Calculated properties

At the PBEsol+SOC level, Cu$_3$NiO$_4$ [Fmmm, No. 69] shows a density of states within about 0.4 eV of the Fermi energy of 0.583 states/eV per atom, a largest atomic spin magnetic moment of 0.264 μB and a maximum absolute site-resolved orbital moment m$_{orb}$ of 0.011 μB. At the OFR2 level, Rh$_{12}$SbV$_3$ [Im-3m, No. 229] shows a density of states within about 0.4 eV of the Fermi energy of 0.762 states/eV per atom. According to BEEF-vdW, ZrCoSi [Pnma] has a density of states within about 0.4 eV of the Fermi energy of 0.721 states/eV per atom. At the r²SCAN level, a neutral Al vacancy (8-fold site) in Fe2AlSi [Pm-3m] (32-atom cell) shows a density of states within about 0.4 eV of the Fermi energy of 0.416 states/eV per atom, a spin polarization near the Fermi level of -44.21 %, a total spin magnetic moment of the cell of 7.841 μB and a largest atomic spin magnetic moment of 1.351 μB. At the optB88-vdW level, an iridium dopant on a cobalt site (site 2 of 4) in Co$_3$Pd$_2$ [P-6m2, No. 187] (16.7% Ir-doped) shows a density of states within about 0.4 eV of the Fermi energy of 1.242 states/eV per atom, a spin polarization near the Fermi level of -34.83 %, a total spin magnetic moment of the cell of 9.147 μB and a largest atomic spin magnetic moment of 1.774 μB. According to HSE, Na substituting for Sc in Sc2C [P-3m1] (1 in 18) has a density of states within about 0.4 eV of the Fermi energy of 0.482 states/eV per atom. At the DFT-LDA level, NiAg4Al5 [Pm] shows a density of states within about 0.4 eV of the Fermi energy of 0.284 states/eV per atom. According to DFT-LDA, an indium dopant on an aluminum site in AlAuCa [P4/nmm, No. 129] (site fraction 1/8) has a density of states within about 0.4 eV of the Fermi energy of 0.469 states/eV per atom. At the HSE level, GeZr [Pnma, No. 62] shows a density of states within about 0.4 eV of the Fermi energy of 0.233 states/eV per atom. According to GGA-PBEsol, a neutral nitrogen vacancy (site 1 of 2) in Ge$_4$N$_3$Sc$_{10}$ [I4/mmm, No. 139] (34-atom simulation cell) has a density of states within about 0.4 eV of the Fermi energy of 0.690 states/eV per atom. According to HSE, Al$_3$Pd$_5$ [Pbam, No. 55] has a density of states within about 0.4 eV of the Fermi energy of 0.271 states/eV per atom. According to HSE, a neutral In-on-Nb antisite in Mg2NbRh4In [P4/mmm] (32-atom cell) has a density of states within about 0.4 eV of the Fermi energy of 0.182 states/eV per atom. According to HSE, a hafnium dopant on a niobium site (site 2 of 7) in Nb$_{13}$Ti$_3$ [Amm2, No. 38] (7.69% Hf-doped) has a density of states within about 0.4 eV of the Fermi energy of 1.096 states/eV per atom. According to rev-vdW-DF2, an aluminum dopant on a germanium site in GeHf$_2$Si$_7$Ti$_2$ [C2, No. 5] (site fraction 1/4) has a density of states within about 0.4 eV of the Fermi energy of 0.358 states/eV per atom. At the optB88-vdW level, B$_4$MoV$_3$ [Pm, No. 6] shows a density of states within about 0.4 eV of the Fermi energy of 0.388 states/eV per atom. According to BEEF-vdW, a nickel dopant on a copper site in Al$_2$CuFePt$_2$Ti$_2$ [P-4m2, No. 115] (site fraction 1/4) has a density of states within about 0.4 eV of the Fermi energy of 0.557 states/eV per atom, a spin polarization near the Fermi level of 20.09 %, a total spin magnetic moment of the cell of 5.948 μB and a largest atomic spin magnetic moment of 1.626 μB.